Calculated properties

With WC, we obtain for MoSi (P213, No. 198) (remark: doubtful: the average over energy may be far from the value at the Fermi level itself, and can even change the other way) a near-Fermi-level density of states (DOS, window half-width ≈ 0.4 eV) of 0.649 states/eV per atom. With DFT-LDA, we obtain for Zn substituting for Rh (site 1 of 3) in Co3Rh3Ru2 (P3m1, No. 156) (doped with 16.7% zinc) a near-Fermi-level density of states (DOS, window half-width ≈ 0.4 eV) of 1.357 states/eV per atom, a DOS spin polarization near EF of -9.18 %, a total magnetization of the cell of 6.765 Bohr magnetons and a largest local spin magnetic moment μ_spin of 1.810 Bohr magnetons. With BLYP, we obtain for TiTaSiGe (Pmmn) a near-Fermi-level density of states (DOS, window half-width ≈ 0.4 eV) of 0.487 states/eV per atom. With MS2, we obtain for In substituting for Sn in zinc-blende Sn0.5Ge0.5 (doped with 25% indium) a near-Fermi-level density of states (DOS, window half-width ≈ 0.4 eV) of 0.308 states/eV per atom.